Compound, Space group, Functional, Computed VBM–CBM gap [eV]
CaSiO3, "Cmcm, no. 63", HSE06, 6.46
TlAsO3, P-31m, HSE06, 4.18
MgSiS4, "C2/m, no. 12", r²SCAN, 2.83
Ti5SiSb2, "I4/mcm, no. 140", r2SCAN+rVV10, 0.00
CsLu2F7, "Cmmm, no. 65", HSE06, 8.81
Cd5Te4I2, "P-3m1, no. 164", HSE06, 0.00
K2NbO3(OH), Cm, DD-r2SCANH with spin-orbit coupling, 4.36
KAgMgTe2, "P2/m, no. 10", r2SCAN+rVV10, 1.96